ThRa$_2$S$_4$ (Pbam, No. 55) by r2SCAN+rVV10 -> CBM effective mass 0.74 m_0
CsK2Cd2Cl7 (I4/mmm) by r2SCAN+rVV10 -> CBM effective mass 0.50 m_0
Tl3ThF7 (Cm) by r2SCAN -> CBM effective mass 1.10 m_0
FeLiF$_5$ (C2/c, No. 15) by r2SCAN+U -> CBM effective mass 6.10 m_0
KNaGa2Br8 (R-3) by r2SCAN+rVV10 -> CBM effective mass 0.48 m_0
NbCuO$_3$ (P$\bar{1}$, No. 2) by r2SCAN -> CBM effective mass 1.70 m_0
Ag2PO3F (C2/c) by r2SCAN -> CBM effective mass 0.49 m_0
Ti$_4$Zn$_3$SrO$_{12}$ (Im$\bar{3}$, No. 204) by r2SCAN -> CBM effective mass 1.00 m_0